Simulation summary

| Crystal | Space group | Case | Functional | Remark | Formation energy E_f [eV] |
|---|---|---|---|---|---|
| TiPt₂S₂Se₄ | P-3m1 | neutral antisite platinum on the titanium sublattice, 36-atom cell, chemical potentials of the pure elements | MACE-MPA-0 (machine-learned potential) | doubtful: it includes the strain energy of another functional's geometry | 3.39 |